First-principles data

HISS gives an O vacancy near the interface of SiO2 on Si3N4 (model 2) (a-SiO2 side, 4.2 Å from interface 1, site with 2 Si nearest neighbors) (remark: one site in one model; one charge is only metastable; the same calculation in HSE06 missed its lab check) a (+2/0) charge transition level above the a-Si3N4 VBM of -0.10 eV and a (+1/0) charge transition level above the a-Si3N4 VBM of -1.82 eV.